First-principles data

compound	symmetry	system	theory	remark	result
hexagonal boron nitride	-	+3% uniaxial strain along [0001], other dimensions held	non-SCC DFTB+LJ (tight binding)	doubtful	hole mass (harmonic mean over directions) 0.945 m_e
SnSiO4	C2, No. 5	+1% uniaxial strain along [001]	PBE	doubtful	hole mass (harmonic mean over directions) 5.958 m_e
Ba3In2O3S3	Imm2	-	LAK	-	hole mass (harmonic mean over directions) 1.129 m_e
Pb3SO6	Cmcm, No. 63	-	rev-vdW-DF2	doubtful	hole mass (harmonic mean over directions) 4.164 m_e
Zn3SeTe2	P3m1, No. 156	+1% biaxial strain in the (0001) plane	PBEsol	-	hole mass (harmonic mean over directions) 0.224 m_e; energy relative to the unstrained cell 1.563 meV/atom; mean in-plane stress, positive in tension 1.066 GPa
Cd2HgF6	P-3m1, No. 164	-	LDA	-	hole mass (harmonic mean over directions) 2.990 m_e
Y3TlZnP4	P-43m	-	PBE	-	hole mass (harmonic mean over directions) 0.835 m_e; shear modulus (Hill average) 9.41 GPa; Young's modulus (Hill average) 26.17 GPa; elastic constant C11 59.88 GPa; elastic constant C12 29.78 GPa
CaMgCl4	P4/mmm, No. 123	-	LDA	doubtful	hole mass (harmonic mean over directions) 0.871 m_e